DFT results

We ran r2SCAN+rVV10 on Nb4 S1 Te9 Zr1 [Cm] and found that its mean distance between the Nb site and its first-shell neighbors is 2.789 Å.
When FeCoNi3 [Imm2] is calculated with HSE03, the electronic DOS in a window of about ±0.2 eV centered on the Fermi energy is 0.383 states/eV per atom, the DOS spin polarization near E_F is -43.69 % and the maximum atom-resolved spin moment is 3.255 μB.
We ran r2SCAN+D3(BJ) on C38H52N2O2 [P-1] and found that its hole conductivity effective mass (directional harmonic mean) is 2.192 mₑ.
We ran N12 on wurtz-kesterite Ag2ZnSiS4 and found that its hole conductivity effective mass (directional harmonic mean) is 0.980 mₑ.
We ran HSE06 on C5 Mo1 Si2 Ta2 [P3m1] (P3m1 ordering, 21% unlike pairs) and found that its theoretical VBM–CBM gap is 0.00 eV.
When C5H5BrNO4Re [P-1] (at 3 GPa) is calculated with rVV10, the maximum distance from Br to its first-shell neighbors is 1.896 Å and the volumetric strain is -11.58 %.
When C2 Cl6 Zn1 [P2_1/c] (at 2 GPa) is calculated with HSE06+D3, the theoretical E_g^dir is 4.833 eV.
We ran r2SCAN on Cd3 Pb2 Se5 [Imm2] (at the lattice parameters of Cd3Hg2Se5) and found that its theoretical VBM–CBM gap is 1.35 eV.
When Ge2 Np1 Rh2 [I4/mmm] is calculated with AM05, the electronic DOS in a window of about ±0.2 eV centered on the Fermi energy is 2.110 states/eV per atom, the DOS spin polarization near E_F is 78.24 % and the maximum atom-resolved spin moment is 3.718 μB.
We ran PBEsol on CsPbCO3H [P-6m2] (at 3 GPa) and found that its hole conductivity effective mass (directional harmonic mean) is 0.130 mₑ.
When A-type Y2O3 [P-3m1] ([11-20] axis strained uniaxially by -2%) is calculated with HSE06, the CBM effective mass is 0.76 mₑ.
We ran r2SCAN on Co3 Fe1 Ni3 [R3m] and found that its ΔH_f is 0.01 eV per atom.
When FePdSb [P4/nmm] is calculated with revTPSS (remark: doubtful: it includes the strain energy of another functional's geometry), the ΔH_f is -0.17 eV per atom.
When CaTiIrAl [P4/nmm] (-1.5% biaxial strain in the (110) plane) is calculated with r2SCAN (remark: doubtful: the average over energy may be far from the value at the Fermi level itself, and can even change the other way), the electronic DOS in a window of about ±0.2 eV centered on the Fermi energy is 0.227 states/eV per atom.
We ran RPA@PBEsol on VAg3 [Pm-3m] (remark: doubtful: it includes the strain energy of another functional's geometry) and found that its ΔH_f is 0.32 eV per atom.
When Ag1 Co1 Nb4 W2 [R-3m] is calculated with r2SCAN, the electronic DOS in a window of about ±0.2 eV centered on the Fermi energy is 0.650 states/eV per atom, the DOS spin polarization near E_F is 20.77 % and the maximum atom-resolved spin moment is 1.671 μB.